| Crystal | Space group | Case | Functional | net spin within the atom's Voronoi cell [electrons] | s contribution to the site's PAW-sphere spin magnetisation [electrons] | Local p-channel spin population (PAW-sphere projection) [electrons] | Integrated d spin density inside the atomic PAW sphere [electrons] |
|---|---|---|---|---|---|---|---|
| 4H-SiC | P63mc | Mg on Si's site next to interstitial C, 4H polytype, charge +1, spin 1/2, on the quasi-cubic site of Si, about Cs symmetry, nucleus: Si with 4 C at 1.88 to 1.91 Å, 2.39 Å from the atom with the most spin | HSE06 hybrid DFT | 0.040 | 0.007 | 0.007 | 0.012 |